DFT results

Task: estimate the a mean-field microkinetic model on RPBE//rev-vdW-DF2 (worse than guessing on published processes) result for three-step thermal ALD of ruthenium on the Ru(0001) surface with a Ru(C6H6)(1,3-CHD)–O2–H2 pulse sequence (doses: 10 Pa for 2 s then 100 Pa for 10 s then 100 Pa for 10 s, with 5 s purges, chd: 1,3-cyclohexadiene) (remark: this model missed its lab check; depends on steps whose barriers are unknown; the model has no sink for the precursor's carbon, so any that stays limits growth; etching; that may be false, as this functional puts deposition too far uphill; etching may be this functional's error).
Answer: net growth per cycle (GPC) of Ru at 400 °C -1.1 atoms/nm²